Within r²SCAN+rVV10, Hf<sub>2</sub>CrK<sub>2</sub>Se<sub>6</sub> [C2/m] is found to have a band centre from the valence band top (filled shells, Se 4p) of -3.62 eV.

Tl<sub>3</sub>RbBr<sub>4</sub> [Cmmm] was studied in r²SCAN+rVV10, where its band centre from the valence band top (filled shells, Br 4p) equals -1.89 eV.

Within r²SCAN+rVV10, In<sub>3</sub>KI<sub>8</sub> [C2/m] is found to have a band centre from the valence band top (filled shells, I 5p) of -1.66 eV.

Cs2NaInP2 [Ibam] was studied in r²SCAN+rVV10, where its band centre from the valence band top (filled shells, P 3p) equals -1.25 eV.